Calculated properties

Nd₃Ga₅O₁₂ garnet was studied in r2SCAN (remark: 4f levels left out), where its dE_g/dP equals 34.9 meV/GPa, its calculated band-gap deformation potential dE_g/d ln V equals -5.94 eV, its calculated slope of the minimum direct gap vs. ln(V/V0) equals -5.94 eV and its B equals 170 GPa. As measured, it has a bulk modulus of 166.97 GPa (garnet, cubic, 293 K, adiabatic, from single-crystal elastic constants, ultrasonic pulse).
Within r2SCAN+rVV10, H8 N2 O5 S2 (No. 62) is found to have a formation enthalpy of -0.85 eV/atom. As measured, H8 N2 O5 S2 (phase not stated) has a formation enthalpy of -302.1 kcal/mol.